Computed values

1. rhombohedral In2LiS3Br (space group R-3m, no. 166): HSE06 hybrid DFT theoretical min. direct gap 2.71 eV, bandgap calculated with spin–orbit coupling (SOC) 2.71 eV
2. HgBeS2 (space group I-42d): HSE06+D3 theoretical min. direct gap 2.65 eV, bandgap calculated with spin–orbit coupling (SOC) 2.64 eV, mass density 6.19 g cm⁻³, formation energy with respect to competing phases 27 meV atom⁻¹